At the binary-encounter-Bethe (BEB) theory on G0W0 levels//ωB97X-D3(BJ) level, gaseous GeCl4(PMe3) (name: tetrachloro(trimethylphosphine)germanium) (remark: not checked against measurements) shows an electron collisional ionisation rate coefficient in a Maxwellian plasma with kT_e = 2 eV of 7.1e-16 m³/s, an electron collisional ionisation rate coefficient in a Maxwellian plasma with kT_e = 3 eV of 6.2e-15 m³/s, an electron collisional ionisation rate coefficient in a Maxwellian plasma with kT_e = 5 eV of 4.2e-14 m³/s and an electron collisional ionisation rate coefficient in a Maxwellian plasma with kT_e = 10 eV of 2.2e-13 m³/s.
According to HSE06 on r2SCAN+rVV10 geometries, AlN in the flat-layer P6_3/mmc-type hexagonal structure (planarity imposed), with Zn on 25% and Sn on 25% of cation sites (σ = 0, single SQS configuration, Al₂₄Zn₁₂Sn₁₂N₄₈) (remark: this method missed its lab check) has a computed band gap (counting any defect levels) of 1.4 eV.
According to RPBE on r2SCAN geometries, Sn on Al's site in RhAl (Pm-3m) (remark: not checked against measurements) has a solution energy of Sn relative to bulk Sn and bulk Al of 2.24 eV.
At the r2SCAN+rVV10 level, Sr on Ga's site in GaAlSb2 (P-4m2) (an ordered alloy) shows a Bader charge of the Sr atom in charge state 0 of 1.39 e and a Bader charge of the Sr atom in charge state -1 of 1.40 e.
According to binary-encounter-Bethe (BEB) theory on G0W0 levels//ωB97X-D3(BJ), gaseous Ru(C2H4)(CO)3 (name: tricarbonyl(ethylene)ruthenium) (remark: not checked against measurements) has a total electron impact ionisation cross-section at 50 eV of 19.3 Å², a total electron impact ionisation cross-section at 70 eV of 20.8 Å², a total electron impact ionisation cross-section at 100 eV of 20.7 Å², a total electron impact ionisation cross-section at 200 eV of 17.1 Å², a total electron impact ionisation cross-section at 500 eV of 10.4 Å² and a total electron impact ionisation cross-section at 1000 eV of 6.38 Å².
At the transition-state theory on RPBE//r2SCAN+rVV10 level, the reaction O-H* + GaMe3 → O-GaMe2* + CH4 (first ligand exchange) on OH-terminated anatase TiO₂(001) with 4.7 terminal OH groups per nm² (slab model with a 1.28 nm² lateral cell) (remark: r2SCAN+rVV10 missed its lab check on barriers) shows a base-10 logarithm of the per-site rate (s⁻¹, per free site) of barrier crossing from the gas at 1 Torr and 100 °C of -7.9, a base-10 logarithm of the per-site rate (s⁻¹, per free site) of barrier crossing from the gas at 1 Torr and 200 °C of -6.4, a base-10 logarithm of the per-site rate (s⁻¹, per free site) of barrier crossing from the gas at 1 Torr and 300 °C of -5.4 and a base-10 logarithm of the per-site rate (s⁻¹, per free site) of barrier crossing from the gas at 1 Torr and 400 °C of -4.7.
According to GGA-PBEsol, the band of the symmetric Ru-C stretch of CH bonded to two C and Ru (one mode per cell) at the reacting site after the step RuCp2 → Ru(C5H5)* + C5H5* on Ir(111), with a quarter layer of O in fcc hollows (2×2) (1.0 nm² cell) (remark: not checked against measurements; the product may have lower forms) has an IR intensity per cell with the field normal to the surface of 2.9 km/mol.
At the r2SCAN+rVV10 level, Ti-doped polar orthorhombic ZrO₂ (Pca2₁) with Ti on 12.5% of cation sites ((111) layer under equibiaxial strain of 0%, one Zr₂₈Ti₄O₆₄ special quasi-random cell, domain-wall-free switching through Pbcm with oxygen displaced across the cation layers) (remark: not checked against measurements) shows a ferroelectric switching barrier of 105.7 meV per formula unit, a ΔE(reversed − initial), same dopant site occupancy of 0.1 meV per formula unit, a half of the polarisation reversal 2P_s along the c-axis of 70.9 μC/cm2 and a Ps along the film normal of 41.3 μC/cm2.
At the r2SCAN meta-GGA level, the O-O pair (O_P–O_P) in zinc-blende gallium phosphide (F4̄3m, #216) (charge +2, C2v symmetry, local vibrational mode: the 6th highest of 6 found about its light atoms, shared by the defect's O and O, in a phonon gap) (remark: its lab check passed, but had no case like this) shows a harmonic isotopic frequency shift on replacing ¹⁶O with ¹⁸O at both O sites of the defect of -8.7 cm⁻¹.
According to r2SCAN with a full core hole, an O atom (neighbours Ga at 1.81 Å (which has 3 O), Ga at 1.91 Å (4 O), In at 2.22 Å (5 O); 3.14 Å from the defect) at an O vacancy (charge +2; the missing O was bonded to 1 In and 1 Ga; nearest metals In at 2.4 Å, Ga at 2.5 Å, In at 3.0 Å, Ga at 3.3 Å and Zn at 3.3 Å) in underdense amorphous InGaZnO₄ of density 4.75 g/cm³ (1 eV smearing, energy calibration from the experimental ZnO peak position) (remark: such values missed their lab check; a learned potential made the glass; includes a lasting rearrangement of the glass) has an onset energy of the oxygen K-edge NEXAFS spectrum at the 0.25 Mb level of 531.82 eV, a spectral centroid Ec of the oxygen K-edge absorption in the range 528 to 548 eV of 538.49 eV, an oxygen K-edge absorption peak energy (1st of 2 peaks) of 534.2 eV and an E_peak (O K-edge XAS, 2nd of 2 peaks) of 538.7 eV.
At the PBEsol ΔSCF on r2SCAN+rVV10 geometries level, a surface W atom (bonded to H and 10 W; level with the adsorbate-free surface's top heavy atom; one of 4 alike) beside the adsorbed product of the step SiH3* → SiH2* + H* (earlier: SiH4 dissociates at its bond to H) on bare W(110) (coverage 0.88 per nm²) (remark: its lab check passed, but had no case like this; the product may have lower forms) shows a W 4f7/2 BE (vs. EF, one-point calibration to experiment) of 31.17 eV and a W 4f7/2 BE shift from the substrate signal of -0.22 eV.
At the HSE06-D3(BJ)//r2SCAN+rVV10 with a ωB97M-V cluster correction level, the reaction N-H* + B(OMe)3 → N-B(OMe)2* + MeOH (first ligand exchange) on β-Si₃N₄(0001) terminated with 6.0 NH₂ and 6.0 NH groups per nm² (simulation box cross-sectional area: 1.50 nm2) (remark: not checked against measurements) shows an E_ads before reaction (negative = bound) of -0.55 eV, an overall reaction energy ΔE (isolated reactants → isolated products) of 0.01 eV, a relative energy of the adsorbed product state before desorption (separated reactants = 0) of -0.25 eV and an energy required to desorb the gaseous product of 0.26 eV.
According to harmonic transition-state theory on r2SCAN+rVV10//rev-vdW-DF2, CH₃CH₂OH(ads) → CH₂CH₂OH(ads) + H(ads) on Ru(0001) with 0.6 nm⁻² of preadsorbed para-cymene (1.59 nm² cell, cymene: p-cymene) (remark: the same calculation in rev-vdW-DF2 missed its lab check on clean surfaces' barriers; any barrier to entering the layer is left out) has a log₁₀ of the reaction probability per gas-surface collision at 300 °C, without blocking by the layer of -1.5.
At the GGA-PBEsol level, t-ZrO₂:Al (P42/nmc) with 12.5% Al on the cation sublattice and 3.12% charge-compensating V_O on the O sublattice (epitaxially strained to the (001) plane of the polar phase at +2% biaxial strain, in its own lowest-energy orientation, single Zr₂₈Al₄O₆₂ SQS) (remark: not checked against measurements; the tetragonal cell is distorted, and is tetragonal only on average) shows a min(apc, bpc, cpc) of 5.001 Å, an intermediate pseudocubic lattice parameter of 5.120 Å and a length of the longest pseudocubic cell edge of 5.329 Å.
According to HSE06//r2SCAN+rVV10, a single tin adatom on a bare GaN(101̄0) surface (remark: the same calculation in r2SCAN+rVV10 missed its lab check on barriers; the program warned about an electronic state; assumes that the spin changes freely along the path) has a second-lowest directional hopping barrier for surface diffusion of 1.576 eV.
At the RPBE//rev-vdW-DF2 level, MoCl₅(a) → MoCl₄(a) + Cl(a) on Si-terminated t-MoSi₂(112) predosed to a coverage of 5.6 I atoms/nm² (slab area 1.24 × 10⁻¹⁴ cm² per cell) (remark: this method puts whole depositions too far uphill; the surface itself rearranges; the layer rearranges into a higher form than its reference, and a lower one may exist; the search may have missed a lower arrangement of the layer) shows a reaction energy relative to isolated adsorbed species, without coadsorbate interactions of 1.18 eV.